DFT results

- amorphous Si3N4 with 4.3 NH2 and 4.3 NH per nm², band of the rock of NH2 bonded to Si (the lower in wavenumber of 2 such; 4 modes per cell), 1.2 nm² cell: PBEsol (remark: not checked against measurements; one small patch, and a learned potential made the glass) integrated IR absorption intensity per cell, polarised along the surface normal 23 km/mol
- Si(100)-(2×1), with one NH2 and one H on each dimer, and every NH2 on the same side of the row, band of the Hf-N stretch of NH bonded to Hf and Si (mixed with the skeletal bend at Si bonded to N and three Si; one mode per cell) at the reacting site after the step N-H* + HfCl4 → N-HfCl3* + HCl, 1.2 nm² cell: r2SCAN+rVV10 (remark: not checked against measurements; this method's intensities are noisy on Si and Ge, and weak ones by twofold or more; the product may have lower forms) integrated IR absorption intensity per cell, polarised along the surface normal 0.1 km/mol
- Q³ α-cristobalite SiO2(101) surface (4.9 SiOH nm⁻²), band of the wag of SiH2 bonded to two O (mixed with the Si-O stretch of OH bonded to Si; one mode per cell) at the reacting site after the step O-SiH3* + H2O → O-SiH2(OH)* + H2 (earlier: SiH3(NiPr2) binds at O-H and loses NiPr2 as HNiPr2), slab model with a cell area of 1.6 nm²: rev-vdW-DF2 (remark: not checked against measurements; the product may have lower forms) integrated IR absorption intensity per cell, polarised along the surface normal 16 km/mol
- hydroxyl-terminated monoclinic HfO2(-111) with 2.3 terminal and 2.3 bridged OH per nm², band of the O-C stretch of C bonded to Mo and O (the lower in wavenumber of 2 such; one mode per cell) at the reacting site after the step Mo(CO)6 → Mo(CO)5* + CO, slab model with a cell area of 1.3 nm²: r2SCAN+rVV10 (remark: not checked against measurements; the product may have lower forms) integrated IR absorption intensity per cell, polarised along the surface normal 34 km/mol
- clean α-Al2O3(0001) surface, band of the C-H stretch of CH3 bonded to Si (one mode per cell) at the reacting site after the step SiMe3(NMe2) → SiMe3* + NMe2*, slab model with a cell area of 1.4 nm²: r2SCAN+rVV10 (remark: not checked against measurements; the product may have lower forms) integrated IR absorption intensity per cell, polarised along the surface normal 0.4 km/mol